DFT results

| Compound | Case | Functional | Remark | Binding energy of the Cu 2p3/2 photoemission line (zero at the Fermi level, calibrated using one measured line) [eV] | Cu 2p3/2 BE shift from the substrate signal [eV] |
|---|---|---|---|---|---|
| pristine copper (111) substrate | surface Cu atom (bonded to 9 Cu, and to I and Sn of the adsorbate; level with the adsorbate-free surface's top heavy atom; one of 2 alike) beside reacted SnI4 (split into I2Sn (on Cu) and 2 × I (on Cu)), adsorbed at an areal density of 1.14/nm² | RPBE ΔSCF on r²SCAN+rVV10 geometries | its lab check passed, but had no case like this; other products may be lower | 932.88 | 0.07 |